Calculated properties

- pseudomorphic Rh on Pt(100): RPBE (remark: the same calculation in r2SCAN+rVV10 missed its lab check on wetting) energy per atom to add monolayer 1 from the unstrained bulk metal (negative if it wets) 0.30 eV, change in surface energy from the first monolayer, against the bulk metal 0.60 J/m², binding energy per atom of the first monolayer against free atoms (positive if bound) 4.69 eV, energy per atom to bury the first monolayer under the substrate's top layer -0.40 eV